Calculated properties

DFT (r2SCAN) predicts that the (100) surface plane of ZrMnGe (space group Pnma) (terminated by Zr over Mn) has a Δz of surface Zr (positive away from the slab center) of -0.27 Å.
DFT (r2SCAN) gives the (210) surface plane of Ru2Si (space group Pnma) (terminated by Ru over Si, Ru and Ru) a Δz of surface Ru (positive away from the slab center) of -0.24 Å.
DFT (r2SCAN) predicts that the (10-2) surface plane of K2Na2IrO4 (space group P21/c) (terminated by K over Na) has a Δz of surface K (positive away from the slab center) of -0.27 Å.
DFT (r2SCAN) gives the (0001) surface of SrGa2Sb2O7 (space group R32) (ending in half a plane of O over Sb) a Δz of surface O (positive away from the slab center) of -0.53 Å.